First-principles data

1. MgMn2F6 (space group #136): r²SCAN+U me* in the ab plane 0.56 m_e, electron effective mass along c 0.54 m_e
2. Ba2SnSbP (space group #11): r²SCAN+rVV10 (remark: elastically unstable) stiffness matrix element C11 39.8 GPa, stiffness matrix element C12 20.4 GPa, stiffness matrix element C13 26.7 GPa, stiffness matrix element C22 52.7 GPa, stiffness matrix element C23 20.9 GPa, stiffness matrix element C33 35.6 GPa